Computed values

SiSe2 (P2_1/c, #14), substitutional arsenic on the selenium site
functional: the study of a defect (r2SCAN+rVV10, against HSE06's band edges)
defect formation energy for a midgap Fermi level, minimized over the allowed atomic chemical potentials: 1.07 eV

NiAs-type MgTe (P6_3/mmc, #194), substitutional cobalt on the magnesium site
functional: the study of a defect (r2SCAN+rVV10, against HSE06's band edges)
defect formation energy for a midgap Fermi level, minimized over the allowed atomic chemical potentials: 0.92 eV

Bi4As2S3 (P-3m1, #164), nitrogen in an interstitial position
functional: the study of a defect (r2SCAN+rVV10, against HSE06's band edges)
defect formation energy for a midgap Fermi level, minimized over the allowed atomic chemical potentials: 2.72 eV
interstitial formation energy at mid-gap (elemental reference): 1.69 eV

GaNb3O9 (Pmc2_1, #26), fluorine in an interstitial position
functional: the study of a defect (r2SCAN, against HSE06's band edges)
defect formation energy for a midgap Fermi level, minimized over the allowed atomic chemical potentials: 1.79 eV
F_i formation energy (E_F at midgap, elemental F reference): -1.04 eV

ordered InAs0.75P0.25 (Pmm2, #25), substitutional carbon on the phosphorus site
functional: the study of a defect (r2SCAN+rVV10, against HSE06's band edges)
defect formation energy for a midgap Fermi level, minimized over the allowed atomic chemical potentials: 2.53 eV
E_form (lowest-energy defect site, midgap E_F, growth conditions favouring the defect): 2.53 eV

CdInPS (R3m, #160), substitutional chromium on the indium site
functional: the study of a defect (r2SCAN+rVV10, against HSE06's band edges)
defect formation energy for a midgap Fermi level, minimized over the allowed atomic chemical potentials: 1.60 eV

Ag2HgSiTe4 (I-42m, #121), substitutional niobium on the silver site
functional: the study of a defect (r2SCAN+rVV10, against HSE06's band edges)
defect formation energy for a midgap Fermi level, minimized over the allowed atomic chemical potentials: 2.68 eV

RuO4 (P-43n, #218), substitutional chromium on the ruthenium site
functional: the study of a defect (r2SCAN+rVV10, against HSE06's band edges)
defect formation energy for a midgap Fermi level, minimized over the allowed atomic chemical potentials: 1.39 eV